Simulation summary

With MACE-MPA-0 (machine-learned potential), we obtain for CuSnCd$_2$O$_4$ (Pmm2) a formation enthalpy of -1.01 eV per atom.